First-principles data

When NbSeO5 (P1) is calculated with r2SCAN+rVV10, the calculated widest DOS gap near the Fermi level EF is 3.167 eV and the calculated occupied-unoccupied gap is 3.167 eV.